DFT results

interstitial H in a TiN(001)/a-Ta$_{2}$O$_{5}$/TiN(001) stack with an excess of 5.2 O per nm², embedded 3.3 Å in the electrode at interface 1, 8.6×10¹³ cm⁻² | r²SCAN (remark: one site in one model; not checked against measurements) | E$_{f}$ at the electrode's E$_{F}$ (H$_{2}$ molecule reference): 2.32 eV
substitutional La_Si in an a-HfO$_{2}$/a-SiO$_{2}$ stack between TiN(001) electrodes with an O excess of 1.7 nm⁻², 9.6 Å from the electrode's outer plane at interface 2 (with the amorphous SiO2) and 1.2 Å from the boundary between the oxides, in the amorphous SiO2, at a site bonded to 4 O, 8.6×10¹³ per cm² | HSE (remark: one site in one model; the defect moves or rebonds away from this site; includes a wider rearrangement of the stack; a lone defect's would differ; a hybrid's energy for a metal is a doubtful reference; not checked against measurements) | formation energy at the electrode's Fermi level (against double hcp La and Si): -2.64 eV
Nb on Hf's site in a stack of monoclinic HfO2(010) between Mo(110) electrodes with 5.6 more O per nm², 10.5 Å from the electrode's outer plane at interface 2, in the monoclinic HfO2, at a site bonded to 7 O, 9.4×10¹³ per cm² | r²SCAN (remark: one site in one model; not checked against measurements) | formation energy at the electrode's Fermi level (against bcc Nb and hcp Hf): 3.47 eV
B_i in an Ru(0001)/a-Al$_{2}$O$_{3}$/Ru(0001) stack, N = 10.5×10¹³ cm⁻², 1.5 Å from the electrode's outermost plane at interface 1 | GGA-PBEsol (remark: one site in one model; not checked against measurements) | formation energy at the electrode's Fermi level (against α-rhombohedral B): -1.12 eV
La substituting for Hf in a TiN(001)/monoclinic HfO$_{2}$(010)/TiN(001) stack carrying 7.5 extra O atoms per nm², distance to the outermost electrode plane 5.7 Å, interface 1, in HfO$_{2}$ (monoclinic), coordination 7 O, sheet density 9.4×10¹³ cm⁻² | LAK (remark: one site in one model; not checked against measurements) | energy of formation with respect to double hexagonal close-packed lanthanum and hexagonal close-packed hafnium, with the Fermi level set by the electrode: 2.47 eV